Simulation summary

PBEsol ΔSCF on r2SCAN+rVV10 geometries run on clean Rh(111), surface Rh atom (bonded to 9 Rh, and to O of the adsorbate; 0.1 Å above the adsorbate-free surface's top heavy atom; one of 3 alike) beside reacted N2O (split into N2 (on Rh) and O (on Rh)), surface coverage 1.01 nm⁻² (remark: other products may be lower) finished: Rh 3d5/2 XPS peak position on a Fermi-referenced binding-energy scale calibrated with one measured line = 307.08 eV, Rh 3d5/2 binding energy shift relative to the substrate peak = -0.14 eV